Simulation summary

Compound; Space group; System; Functional; Remark; Result
Cr4PtPd2Ni3; P4mm; -; MACE-MPA-0 (machine-learned potential); not the ground state; lowest optical phonon at the zone centre (negative if imaginary) 54.97 cm⁻¹
Eu4Sb2O; I4/mmm; -; MACE-MPA-0 (machine-learned potential); -; formation energy -1.64 eV per atom
HfNb6C2N5; Imm2; at 16 GPa; HISS; -; calculated band gap 0.00 eV
Sb4As2TeS3; Cm; -; HSE06+D3; -; calculated band gap 0.58 eV
Ti7GaN2; Fm-3m; -; HSE06 hybrid DFT; -; density of states within about 0.2 eV of the Fermi level 0.857 states/eV per atom
TaW4MoN6; P-6m2; -; PET-MAD-S 1.6 (machine-learned potential); -; "shear modulus (Hill average) 121.2 GPa; Young's modulus (Hill average) 322.0 GPa; elastic constant C11 497.5 GPa; elastic constant C12 188.6 GPa; elastic constant C13 216.8 GPa; elastic constant C33 580.8 GPa"
Cs2LiRhF6; P-3m1; -2% uniaxial strain along [11-20]; DFT (PBEsol); -; volume 16.8 Å³ per atom
LiAs3O8; C2/m; -; MGGAC; doubtful; hole mass (harmonic mean over directions) 2.495 m_e
SrSc2S4; I422; -; HSE06 hybrid DFT; -; calculated band gap 2.81 eV
RhNi7; Fm-3m; -0.8% biaxial strain in the (001) plane; r2SCAN meta-GGA; -; volume 11.0 Å³ per atom
HfTiTa2Si4; Pmmm; on the lattice of HfTiV2Si4; HSE06 hybrid DFT; -; density of states within about 0.2 eV of the Fermi level 0.337 states/eV per atom
GeSi4C2; R3m; +1.5% biaxial strain in the (0001) plane; vdW-DF3-opt2; -; density of states within about 0.4 eV of the Fermi level 0.164 states/eV per atom
MgHgZn3Se5; Imm2; -; HSE06 hybrid DFT; -; formation energy -0.85 eV per atom
PtAuAg10; Cm; -; r2SCAN meta-GGA; -; "shortest distance from Au to its first shell of neighbours 2.873 Å; longest distance from Au to its first shell of neighbours 2.906 Å"
C3H6CrN2O6; P21/m; -; r²SCAN+rVV10; -; volume 9.9 Å³ per atom
Sn (elemental tin); Cmcm; -1.5% biaxial strain in the (001) plane; GFN1-xTB (tight binding); -; "energy relative to the unstrained cell 3.608 meV/atom; mean in-plane stress, positive in tension -0.959 GPa"